## amorphous SiO2 with 4.1 Si-CH3 per nm², band of the umbrella of CH3 bonded to Si (6 modes per cell), 1.5 nm² supercell
r²SCAN+rVV10 results
remark: such values missed their lab check in r2SCAN+rVV10; one small patch, and a learned potential made the glass
ω_harm (intensity-weighted mean): 1276 cm⁻¹
harmonic vibrational frequency upon H-to-D isotopic substitution: 1019 cm⁻¹

## hydrogen interstitial (H_i) in amorphous InGaZnO₄, q = -1, d(H–In) = 1.82 Å, 1.96 Å, d_min(H···O) = 2.52 Å
r2SCAN meta-GGA results
remark: a learned potential made the glass; this method's wavenumbers just missed their lab check
highest harmonic vibrational frequency of H: 1578 cm⁻¹
q_Bader(H): -0.44 e